Simulation summary

SG4 run on monoclinic InAlS₂ (space group C2/c) finished: energy of formation = -0.72 eV per atom
PET-OMAD-S (machine-learned potential) run on trigonal Cs₂LiInF₆ (space group P3̄m1), shear strain of +0.75% between the [112̄0] and [0001] directions finished: energy relative to the unstrained cell = 0.013 meV/atom, shear stress = 0.034 GPa
hybrid DFT (HSE06) run on triclinic Cu₄Zn₂Si₂Se₅S₃ (space group P1) finished: lattice constant a = 6.328 Å, lattice constant b = 6.728 Å, lattice constant c = 7.624 Å, density = 4.769 g/cm³, mean distance to the nearest neighbour = 2.255 Å, mean distance from Si to its 4 nearest neighbours = 2.236 Å
DFT (PBEsol) run on BaPd2Ag4 (space group I4/mmm) finished: volume = 19.2 Å³ per atom
DFT (PBEsol) run on RbMgZnBO3Br2 (space group R3) finished: mean electron mass = 0.44 electron masses
PET-OMat-S (machine-learned potential) run on trigonal AgAuIn₂ (space group P3̄m1) (remark: without LO-TO splitting) finished: top optical phonon = 148 cm⁻¹
rVV10 run on hexagonal W₂C₃ (space group P6₃/mmc), lattice parameters set to W₂N₃ values (remark: without LO-TO splitting) finished: top optical phonon = 700 cm⁻¹
DFT (LDA) run on hexagonal HfZrCSe (space group P6̄m2), lattice parameters set to HfZrCS values finished: density of states within about 0.2 eV of the Fermi level = 0.160 states/eV per atom
DFT (PBEsol) run on hexagonal MgNi₂In (space group P6₃/mmc) finished: resistivity at 300 K = 11.0 μΩ cm
hybrid DFT (HSE06) run on rhombohedral B₅PAsSb₃ (space group R3m), biaxial ε_∥ = +1.5%, (101̄0) plane (remark: without LO-TO splitting) finished: top optical phonon = 745 cm⁻¹
hybrid DFT (HSE06) run on monoclinic InGaAl₂N₄ (space group C2/m), 4 GPa finished: volume = 9.4 Å³ per atom
DD-RSH-CAM run on tetragonal Mg₂GeSiN₄ (space group I4̄) finished: calculated smallest direct gap = 5.724 eV
optB88-vdW run on CrB-type YGe (space group Cmcm), -2.4% uniaxial strain along [100] finished: lowest optical phonon at the zone centre (negative if imaginary) = 91.33 cm⁻¹
hybrid DFT (HSE06) run on trigonal Sn₄Se₅Te₃ (space group P3m1) finished: calculated band gap = 0.00 eV
HISS+SOC run on monoclinic Ba₂ZnO₂Cl₂ (space group C2/m) finished: volume = 23.2 Å³ per atom
HISS run on L10 NiPd (space group P4/mmm) (remark: doubtful: it relaxed to a cell whose proportions differ from the given one's by over 8%) finished: net moment = 0.82 μB per atom
PET-OMAD-S (machine-learned potential) run on tetragonal Cu₂GaAlSe₄ (space group I4̄), shear strain of +5.4% between the [110] and [001] directions finished: energy relative to the unstrained cell = 7.452 meV/atom, shear stress = 2.083 GPa
DFT (PBEsol) run on trigonal ZrGe₂O₆ (space group P3̄1m) finished: volume = 10.5 Å³ per atom
DFT (PBEsol) run on hexagonal HfNb₂N₃ (space group P6̄m2) finished: elastic constant C33 = 633.3 GPa, elastic constant C44 = 168.3 GPa, Poisson's ratio (Hill average) = 0.253, longitudinal speed of sound in a polycrystal = 7.362 km/s, transverse speed of sound in a polycrystal = 4.236 km/s, elastic Debye temperature = 634.9 K
HSE03 run on trigonal TiSn₃S₃Se₅ (space group P3m1) finished: calculated smallest direct gap = 0.957 eV
r2SCAN+D3(BJ) run on monoclinic AsSbSeTe₂ (space group C2/m) finished: mean distance from the As site to its 6 nearest neighbours = 2.863 Å
DFT (r2SCAN) run on monoclinic ZnCdSSe (space group Cm), biaxial ε_∥ = -0.5%, (001) plane finished: volume = 23.9 Å³ per atom
rVV10 run on tetragonal HgSnSe₂ (space group P4/mmm) finished: elastic Debye temperature = 185.7 K
TM run on tetragonal K₂MgGeS₄ (space group I4̄2m) finished: mean electron mass = 0.67 electron masses